{"formula": "θ-aluminum(III) oxide", "sg": "C2/m", "case": "complex formed by a substitutional Ga impurity at the Al site and a substitutional Mg impurity at the Al site, charge +1, spin 1, on the Al site with 4 O at a mean 1.77 Å and the Al site with 6 O at a mean 1.93 Å, about C1 symmetry, nucleus: Al with 4 O at 1.73 to 1.83 Å, 3.56 Å from the atom with the most spin", "xc": "HSE06", "quadrupole coupling eQVzz/h of ²⁷Al [MHz]": 10.4, "field-gradient asymmetry η": 0.36, "net spin on the atom (in its Voronoi cell) [electrons]": -0.004, "net s spin on the atom (in its PAW sphere) [electrons]": -0.003, "net p spin on the atom (in its PAW sphere) [electrons]": -0.005, "net d spin on the atom (in its PAW sphere) [electrons]": 0.001}
{"formula": "wurtzite AlN", "sg": "P63mc", "case": "Be on Al's site next to Mg on Al's site, charge -1, spin 1/2, about Cs symmetry, nucleus: Al with 4 N at 1.87 to 1.92 Å, 2.79 Å from the atom with the most spin", "xc": "HSE06", "remark": "the sign means little, as η is near 1", "quadrupole coupling eQVzz/h of ²⁷Al [MHz]": 3.78, "field-gradient asymmetry η": 0.95}
{"formula": "ordered Hf0.5Zr0.5O2", "sg": "Pc", "case": "complex formed by a substitutional Al impurity at the Hf site and a substitutional Ti impurity at the Hf site, polar orthorhombic phase, Hf and Zr in alternate (001) planes, charge -2, spin 1/2, about C1 symmetry, nucleus: Al with 6 O at 1.89 to 2.10 Å, part of the defect, 3.61 Å from the atom with the most spin", "xc": "DD-PBE0 on HSE06 geometries", "quadrupole coupling eQVzz/h of ²⁷Al [MHz]": -6.32, "net spin on the atom (in its Voronoi cell) [electrons]": 0.000}
{"formula": "rutile titanium(IV) oxide", "case": "complex formed by a substitutional Al impurity at the Ti site and a substitutional F impurity at the O site, charge -1, spin 1/2, about C1 symmetry, nucleus: Al with 5 O at 1.87 to 1.95 Å and 1 F at 1.91 Å, part of the defect, 3.48 Å from the atom with the most spin", "xc": "PBEsol on HSE06 geometries", "quadrupole coupling eQVzz/h of ²⁷Al [MHz]": -4.38, "net spin on the atom (in its Voronoi cell) [electrons]": 0.000}